When Al₂GaP₃ (Imm2, orthorhombic) is calculated with PET-OMAD-S (machine-learned potential), the G_VRH is 43.22 GPa, the Hill Young's modulus EH is 110.1 GPa, the ν (Hill average) is 0.274, the empirical-model Hv is 6.526 GPa, the polycrystalline longitudinal elastic wave velocity vl is 6.868 km s⁻¹ and the polycrystalline transverse sound velocity is 3.830 km s⁻¹.